DFT-r2SCAN run on orthorhombic Ta24Os5Au3 intermetallic (space group No. 21), (111)-oriented surface finished: E_surf = 2.8 J m⁻²
optB86b-vdW run on monoclinic beryllium palladium chloride Be2PdCl6 (space group No. 12) finished: chain–chain binding energy E_bind = 120 meV/Å, E_chain − E_bulk per unit length (free chain vs. most stable solid) = 147 meV/Å